DFT (PBEsol) gives a neutral vacant tungsten site (next to 6 Se) in W₃Se₂Te₄ in P6̄m2, #187 (vs. pure elements, 36 atoms/cell) (remark: doubtful: it includes the strain energy of another functional's geometry) a formation energy E_f of 4.36 eV. DFT (PBEsol) gives a neutral N vacancy (site 1 of 4) in Sc2InN3 in Pmmm (24-atom cell, from the pure elements) a formation energy E_f of 2.57 eV.